{"formula": "Sc₂CuAu", "sg": "Fm3̄m, No. 225", "xc": "r²SCAN", "colour CIELAB (L*)": 63, "colour CIELAB (a*)": 19, "colour CIELAB (b*)": 4, "colour CIELAB (C*)": 20}
{"formula": "BaPd2Bi2", "sg": "I4/mmm", "xc": "r2SCAN+rVV10", "colour CIELAB (L*)": 77, "colour CIELAB (a*)": -7, "colour CIELAB (b*)": 10, "colour CIELAB (C*)": 12}
{"formula": "La₂Cu₃AuAl₄", "sg": "P4̄m2, No. 115", "xc": "r²SCAN", "colour CIELAB (L*)": 77, "colour CIELAB (a*)": -1, "colour CIELAB (b*)": 0.00, "colour CIELAB (C*)": 1}
{"formula": "Y₃Rh₈In", "sg": "R3m, No. 160", "xc": "r²SCAN", "colour CIELAB (L*)": 86, "colour CIELAB (a*)": 0.00, "colour CIELAB (b*)": 8, "colour CIELAB (C*)": 8}